Simulation summary

With GGA-PBEsol, we obtain for a neutral As-on-Si antisite (site 2 of 3) in a sheet of SiAs (36-atom cell, As-rich) a formation energy of 1.10 eV.

With mBEEF, we obtain for the (11-20) surface of Hf2GaN (R-3m) (9.5 Å film) a work function of 3.44 eV.

Calculations on a boron-on-carbon substitution (B(C)) in Sc2ZrAlC (scandium zirconium aluminum carbide) (P4/mmm) (1 of 6 replaced) with HSE03 yield a density of states within about 0.4 eV of the Fermi level of 0.330 states/eV per atom.

Calculations on the (10-10) face of Pt2Si3 (platinum silicide) (P63/mmc) (6.8 Å slab) with SG4 (remark: doubtful: it includes the strain energy of another functional's geometry) yield a surface energy of 2.09 J/m².

With r²SCAN, we obtain for an ordered Ga0.5Al0.5P(11-20) slab (R-3m) (3.8 Å slab) an electron affinity of 4.41 eV.

With PET-OMAD-S (machine-learned potential), we obtain for Zn4MgSe4Te (Cm) a bulk modulus of 55 GPa.

Calculations on a molybdenum-on-vanadium substitution (Mo(V)) in Mg-V-Ga compound MgV2Ga4 (I4/mmm) (1 of 8 replaced) with r²SCAN (remark: doubtful: the cells may be in different spin or electronic states, so their differences needn't come from the stated change) yield a lattice constant a of 6.484 Å, a lattice constant c of 5.293 Å, a mean distance from the doped site to its 10 nearest neighbours of 2.691 Å and a change in volume per atom of 3.263 %.

Calculations on In substituting for Cd (site 2 of 5) in Cd5Zn3S8 (P3m1) (1 in 15) with MS-PBEl (remark: doubtful: it includes the strain energy of another functional's geometry) yield a substitution energy of 1.07 eV.